crystal  system  theory  remark  bond distance R(Cl–W) [Å]  Cl–Si bond length to the surface [Å]  height above the topmost non-hydrogen atom of the adsorbate-free surface [Å]
bare (010) surface of NiSi (space group Pnma, b < a and b < c)  Cl atom (bonded to W, and to Si of the surface; one of 2 alike) of intact adsorbed WOCl4, adsorbate coverage of 0.89 per nm²  r2SCAN+rVV10  the thin slab distorts; the surface is metastable, as it has a lower form; at best metastable, as a reacted form is lower  2.61  2.22  2.1